Calculated properties

rhombohedral KPtF₆ (potassium hexafluoroplatinate(V)) in R3̄m, (112̄0) face, 11.4 Å film by r2SCAN meta-GGA => DOS near EF (about ±0.2 eV) 1.497 states/eV per atom
tetragonal PuPt₂Si₂ in P4/nmm by SOGGA (remark: not the ground state) => DOS near EF (about ±0.2 eV) 2.230 states/eV per atom, electron spin polarization in an energy window around EF 76.04 %, maximum local spin moment 5.025 μ_B
trigonal BaRuV₂O₈ in P3̄m1, Mo atom occupying a vanadium lattice site (Mo_{V}), 1 in 6 by HSE06 hybrid DFT => DOS near EF (about ±0.4 eV) 0.082 states/eV per atom, electron spin polarization in an energy window around EF -100 %, net spin magnetization integrated over the cell 5 μ_B, maximum local spin moment 1.090 μ_B
monoclinic Pb₃SnS₃Se in Cm, neutral missing Pb atom (VPb) (site 6 of 6), 48-atom cell, from the pure elements by SevenNet-l3i5 (machine-learned potential) => defect formation energy 0.87 eV
Hf3Pd2NiGaAl2 in Amm2, (010) surface, 18.2 Å film by r²SCAN+rVV10 => surface energy σ 2.40 J/m^2
cubic RuCoCuAl(110) in F4̄3m, 4.1 Å film by r2SCAN meta-GGA => DOS near EF (about ±0.2 eV) 0.640 states/eV per atom, electron spin polarization in an energy window around EF -31.22 %, maximum local spin moment 1.905 μ_B
tetragonal TaNbRu₅Co in P4/mmm, neutral Nb on the Ta site (NbTa), 32-atom cell by HISS => DOS near EF (about ±0.4 eV) 0.794 states/eV per atom
hexagonal LaIrZn in P6̄m2 by HSE06 hybrid DFT (remark: doubtful: it includes the strain energy of another functional's geometry) => formation energy per atom -0.58 eV/atom
tetragonal ScPd₂Cu(100) in I4/mmm, 10.1 Å film by r²SCAN+SOC => E_vac − EF 3.85 eV
tetragonal CuHfP₂ in P4/nmm by r2SCAN meta-GGA => formation energy per atom -0.76 eV/atom
tetragonal Sc₃VRu₄(110) in P4/mmm, 6.6 Å film by HSE06 hybrid DFT (remark: doubtful: it includes the strain energy of another functional's geometry) => surface energy σ 2.36 J/m^2
monoclinic Ba₆PtAs₂(010) in C2/m, 6.9 Å film by r2SCAN meta-GGA => E_vac − EF 2.18 eV
monoclinic BaZnIn in C2/m, neutral native In interstitial (Inᵢ), 24-atom cell by optB88-vdW => DOS near EF (about ±0.4 eV) 0.552 states/eV per atom
cubic HfPtNiIn in F4̄3m by DFT-LDA => DOS near EF (about ±0.2 eV) 0.644 states/eV per atom, average Fermi velocity 4.440 10⁵ m/s
CsGaP in Immm, (100) surface, 3.8 Å film by r2SCAN meta-GGA => E_vac − E_CBM 1.98 eV
cubic WAl₁₂ in Im3̄, Sb atom occupying a W lattice site (SbW), 1 in 4 by HISS => DOS near EF (about ±0.4 eV) 0.251 states/eV per atom
tetragonal Co₃Pd in I4/mmm by r2SCAN meta-GGA => net spin moment 1.53 μB/atom
tetragonal Ti₅Pt₄Pd in P4/mmm by PET-OMat-S (machine-learned potential) => Voigt–Reuss–Hill shear modulus 75.87 GPa, polycrystalline Young's modulus (Hill) 199.1 GPa, second-order elastic constant C11 280.2 GPa, second-order elastic constant C12 105.4 GPa, second-order elastic constant C13 129.0 GPa, second-order elastic constant C33 304.7 GPa
tetragonal ScU₃Cu₈Si₈ in I4mm by GGA-PBEsol => net spin moment 0.31 μB/atom
rhombohedral W₄MoS₁₀ in R3m, neutral missing W atom (VW) (site 4 of 4), 45-atom cell by r²SCAN0 => calculated maximum bandgap in the neighbourhood of the Fermi energy 1.158 eV, calculated energy separation between the highest filled and lowest empty states 1.158 eV
tetragonal Hg₂Zn₂SeTe₃ in P4̄m2, vanadium atom occupying a Zn lattice site, 1 in 8 by r²SCAN+D3(BJ)-ATM (remark: doubtful: it includes the strain energy of another functional's geometry) => ΔE_sub 0.47 eV
monoclinic Pd₆Ag₅Sn in P2/m, neutral missing Pd atom (VPd) (next to 6 Ag, 4 Pd and 2 Sn), 24-atom cell, from the pure elements by PET-OMat-S (machine-learned potential) => defect formation energy 1.00 eV
Cu2Ag2Al3 in P1 by DFT-LDA => DOS near EF (about ±0.4 eV) 0.278 states/eV per atom, mixing energy relative to Ag₄Al₃ and Cu₄Al₃ in the R3 structure 26.01 meV per atom
Pt (platinum), substitutional Mo impurity (MoPt), 1 in 27 by r2SCAN meta-GGA => DOS near EF (about ±0.4 eV) 1.304 states/eV per atom